Formula, Symmetry, Method, Result
AuSnBi, I4mm, r2SCAN+rVV10, ρ_calc 11.71 g/cm^3; avg. NN distance rNN 2.998 Å
Cu-Pt-Ni-Ga compound CuPtNiGa, #129, PBEsol, ρ_calc 12.74 g/cm^3; avg. NN distance rNN 2.524 Å; a-axis length 3.875 Å; c lattice constant 6.718 Å; avg. NN distance at the Cu site (12 neighbors) 2.578 Å
Co-Pt-Li compound CoPt12Li3, #123, PBEsol, ρ_calc 17.94 g/cm^3; avg. NN distance rNN 2.698 Å; a-axis length 3.823 Å; c lattice constant 15.33 Å; avg. NN distance at the Li site (12 neighbors) 2.706 Å
iron cobalt silicide (Fe3Co4Si), #65, r2SCAN, ρ_calc 7.982 g/cm^3; avg. NN distance rNN 2.436 Å